formula  symmetry  system  functional  remark  result
trigonal BaCuO2  P3121  neutral helium interstitial defect (He_{i}), vs. pure elements, 36 atoms/cell  PBEsol  -  defect formation enthalpy ΔHf 0.59 eV
trigonal ZrNb2MoN4(11-20) slab  P3m1  slab thickness = 4.5 Å  PBEsol  -  density of states within about 0.2 eV of the Fermi energy 0.719 states/eV per atom
orthorhombic In2SeS(110) slab  Pmn21  slab thickness = 7.6 Å  MACE-MPA-0 (machine-learned potential)  doubtful: a label or description may not fit the structure that was computed  surface energy γ 0.29 J/m2
orthorhombic Cd8S5SeTe2  Pmm2  cadmium-site mercury (Hg_{Cd}) (site 1 of 6), on 1 of 16 sublattice sites  vdW-DF2  -  computed energy of the lowest unoccupied state relative to the highest occupied state 0.191 eV
BaRhTeO6  -  (11-20) thin film, thickness t ≈ 8 Å (ordered-cell indices)  PBEsol  -  unit-cell parameter a 5.753 angstrom; length of lattice vector b 9.062 angstrom; mean nearest-neighbor separation 1.974 angstrom; geometric thickness (center to center of the outermost atoms) 7.238 angstrom
monoclinic BiRhBr6  C2  free-standing 2D crystal, 2L  r2SCAN+D3(BJ)  -  cleavage energy Ecl 0.19 J/m2
Y4Ga2O  I4/mmm  (100) surface, 6.7 Å film  PBEsol  -  work function φ 2.92 eV
WOF3  -  sheet  PBEsol  -  density of states within about 0.4 eV of the Fermi energy 0.576 states/eV per atom
MgAu6Zn5  Immm  -  PBEsol  without LO-TO splitting  ω_max(Γ) 255 1/cm
orthorhombic NiAu2CuSn2(001) slab  Immm  slab thickness = 12.7 Å  PBEsol  doubtful  density of states within about 0.2 eV of the Fermi energy 0.559 states/eV per atom
hexagonal LaPt4Pd  P-6m2  -  HSE12s  -  density of states within about 0.4 eV of the Fermi energy 0.524 states/eV per atom
tetragonal double perovskite Cs2AgAuCl6  -  -  AM05  -  computed band gap 1.04 eV